h-boron nitride in P6₃/mmc, N_B-V_B pair, at the measured lattice, charge -2, spin 1/2, about C1 symmetry, nucleus: B with 3 N at 1.43 to 1.48 Å, 2.39 Å from the atom with the most spin | DD-PBE0 on HSE06 geometries | isotropic ¹¹B hyperfine coupling constant -1.79 MHz | dipolar hyperfine coupling T of ¹¹B (A∥ = a_iso + 2T) 5.12 MHz | boron-11 quadrupole coupling constant (QCC) 3.22 MHz | N↑ − N↓ in the atom's Voronoi cell 0.088 electrons